| crystal | symmetry | case | theory | computed direct gap E<sub>g</sub>,dir [eV] | lab value |
|---|---|---|---|---|---|
| anatase TiO2 | I41/amd | started as anatase | DFT (LDA) | 2.375 | smallest direct gap = 3.5 eV (anatase) |